SCAN gives WSe₃ (P6/mmm, hexagonal) (at 8 GPa) a density of states within about 0.4 eV of the Fermi level of 0.667 states/eV per atom.

GGA-PBEsol gives Ta₃VS₁₀ (P4mm, tetragonal) a density of states within about 0.4 eV of the Fermi level of 0.487 states/eV per atom, a spin polarisation near the Fermi level of 18.70 % and a largest spin moment on one atom of 0.787 μB.